With ωB97X-D3(BJ), we obtain for the gas-phase reaction Mo(MeCp)(CO)(NO) + SiF(OH)(OSiH3)2 → MoH(OSiF(OSiH3)2)(MeCp)(CO)(NO) (second reactant: a molecular model of a silanol beside a fluoride; surface modeled: silica) (remark: the path may end in a higher isomer of the product) a Hirshfeld charge on the Mo in the product of 0.52 e.